DFT results

In3AlSb4 [Pm] by r2SCAN → lattice parameter along the a axis 7.500 Å, unit-cell parameter b 4.551 Å, c 7.887 Å, mass per unit volume 5.296 g cm⁻³, mean distance to the closest neighbouring atom 2.756 Å, β (conventional cell) 90.02 degrees
B1 S1 [Fmm2] by PET-MAD-S 1.6+D3(BJ) (machine-learned potential) → volume per atom 14 Å³ per atom
K2Sb2STe2Se [P1] by PBEsol (remark: doubtful) → static dielectric constant ε0 19
Pb1 Si1 Sn1 [P-3m1] by AM05 → density of states N(E) averaged over approximately EF ± 0.2 eV 0.267 states/eV per atom
Al1 Cu1 Ga1 Ru1 [F-43m] by HSE03 → density of states N(E) averaged over approximately EF ± 0.2 eV 0.360 states/eV per atom, mean Fermi velocity ⟨vF⟩ 7.907 10⁵ m/s
Mo3 N4 Nb1 Ti4 [I4mm] by SevenNet-l3i5 (machine-learned potential) → formation enthalpy -1.1 eV/atom
Cd2 S3 Se1 Zn2 [Cmm2], +3.6% strain along [010], no Poisson relaxation by r²SCAN0 → theoretical band-gap energy 3.0 eV
Al4 In1 Sb5 [Cm] by r2SCAN → harmonic average of the effective mass of holes over crystal directions 0.205 m0
Ag1 Ba1 Zn2 [R-3m] by PBEsol → lowest zone-center optical phonon frequency (negative if imaginary) 50.30 cm^-1, phonon-limited basal-plane resistivity at room temperature 28.80 μΩ-cm, phonon-limited resistivity along the c axis at room temperature 71.57 μΩ-cm, dimensionless electron–phonon coupling λel-ph 0.733, average distance an electron travels between collisions at room temperature 4.011 nm
O4 Pb1 Si1 [P222₁] by HSE06 → formation enthalpy -1.7 eV/atom
Fe2Cu3 [I4/mmm] by PBEsol → theoretical band-gap energy 0.0 eV
Mo1 Pt4 [I4/m] by r2SCAN → density of states N(E) averaged over approximately EF ± 0.2 eV 0.875 states/eV per atom, direction-averaged ωp 4.055 eV, intraband plasma energy for polarisation parallel to the basal plane 4.057 eV, c-axis unscreened plasma energy 4.053 eV, bulk resistivity × MFP, directional mean 12.11 10⁻¹⁶ Ω m², product of resistivity and electron mean free path in the ab plane 11.95 10⁻¹⁶ Ω m²